Computed values

Task: estimate the mBEEF result for the neutral boron interstitial (B$_{\mathrm{i}}$) in As3 Ca2 P1 Pd4 in P$\bar{4}$m2, #115 (40-atom supercell).
Answer: mean density of states in a window of roughly ±0.4 eV centred on E$_{F}$ 0.363 states/eV per atom